| Formula | Symmetry | System | Method | Remark | Result | experiment |
|---|---|---|---|---|---|---|
| AuAg3Cu8Sn4 | Cm | neutral Ag-on-Cu antisite (site 6 of 6), 32-atom cell, from the pure elements | PBE | - | formation energy 0.1 eV | - |
| L10 AuCu | P4/mmm | (110) surface, 8.0 Å film | PBEsol | - | surface energy 1.4 J/m² | - |
| cubic cadmium selenide | F-43m, no. 216 | - | WC | - | calculated band gap 0.3 eV | band gap = 1.7 eV (sphalerite, 300 K, direct) |
| Cu5Ni | C2/m, no. 12 | (010) facet, d_slab = 15.1 Å | EAM (force field) | - | surface energy 2.3 J/m² | - |
| ordered Sb2Se1.5Te1.5 | C2/m, no. 12 | nanosheet, 2 ML | r²SCAN+D4 | - | electron affinity 4.5 eV | - |
| RbCl | R-3m | Ba substituting for Rb, under +1% of biaxial strain in the (111) plane, 6.25% Ba | PBE | - | lattice constant a 5.713 Å; mean distance from the doped site to its 8 nearest neighbours 3.284 Å; change in volume per atom 2.170 % | - |
| BiSbTe3 | R3m, no. 160 | nanosheet, 1L | HSE06 | doubtful | electron affinity 4.3 eV | - |
| stishovite (silica) | - | (101) facet, d_slab = 9.0 Å | PBEsol | - | electron affinity 3.2 eV | SiO2 (amorphous): electron affinity = 0.9 eV (298 K) |
| MnFe2Ni9 | P4/mmm | Co substituting for Ni (site 1 of 4), 5.56% Co | PBEsol | - | density of states within about 0.4 eV of the Fermi level 0.865 states/eV per atom; spin polarisation near the Fermi level -30.44 %; net spin moment of the cell 29.25 μB; largest spin moment on one atom 3.145 μB | - |
| ordered AsSbBr2.5Cl0.5I3 | - | nanosheet | PBE0@PBE | - | calculated band gap 4.4 eV | - |
| BC5Li | Amm2, no. 38 | (010) facet, d_slab = 11.5 Å | PBE | - | mean distance to the nearest neighbour 1.529 Å; distance between the film's outermost nuclei 10.26 Å; shortest distance between two atoms 1.252 Å | - |
| titanium orthosilicate (TiSiO4) | Cmmm, no. 65 | (100) facet, d_slab = 9.4 Å | PBEsol | - | electron affinity 6.8 eV | - |